DFT results

CaBrF (F-43m) by TM (remark: doubtful: the cell and its end members may not have kept one structure) → ΔE_mix vs. Fm-3m CaF2 and Fm-3m CaBr2 317.2 meV per atom